Cs₃UF₈ (P6₃mc, hexagonal) was studied in r2SCAN+U, where its magnetic moment equals 0.08 Bohr magnetons per atom.
Within r2SCAN+U, Ni₂(SeO₃)F₂ (Pnma, orthorhombic) is found to have a magnetic moment of 0.00 Bohr magnetons per atom.
Na₃Pa₂ZrTe₆ (C2/m, monoclinic) was studied in r2SCAN+rVV10, where its magnetic moment equals 0.00 Bohr magnetons per atom.
Within r²SCAN, BaCaCuO3 (C2/m) is found to have a magnetic moment of 0.00 Bohr magnetons per atom.
Within r²SCAN, BaCa₂MgNi (P4/mmm, tetragonal) is found to have a magnetic moment of 0.15 Bohr magnetons per atom.
BaAuGa (P6₃/mmc, hexagonal) was studied in r²SCAN, where its magnetic moment equals 0.00 Bohr magnetons per atom.
GdAuSe₂ (P4̄2₁m, tetragonal) was studied in r²SCAN, where its magnetic moment equals 0.00 Bohr magnetons per atom.
Within r²SCAN, CrNi9Ga2 (P4/mmm) is found to have a magnetic moment of 0.14 Bohr magnetons per atom.
Within r²SCAN, Cr2AlB2 (P4/mbm) is found to have a magnetic moment of 0.00 Bohr magnetons per atom.
Within r²SCAN, Sc4Mn2In3C3 (C2/c) is found to have a magnetic moment of 0.00 Bohr magnetons per atom.
Zr₂PtAuAl₂ (P6̄m2, hexagonal) was studied in r²SCAN, where its magnetic moment equals 0.19 Bohr magnetons per atom.
Within r2SCAN+rVV10, UOSeBr (R3m) is found to have a magnetic moment of 0.25 Bohr magnetons per atom.
NpRh2Si2 (I4/mmm) was studied in r²SCAN, where its magnetic moment equals 0.00 Bohr magnetons per atom.
Tl₂Cu₂CrSe₄ (C2/m, monoclinic) was studied in r²SCAN, where its magnetic moment equals 0.30 Bohr magnetons per atom.
Rh₃Pt₅ (P4/mmm, tetragonal) was studied in r²SCAN, where its magnetic moment equals 0.24 Bohr magnetons per atom.
Within r²SCAN, Mn₃Pd₅Sn₂ (R3̄m, rhombohedral) is found to have a magnetic moment of 0.86 Bohr magnetons per atom.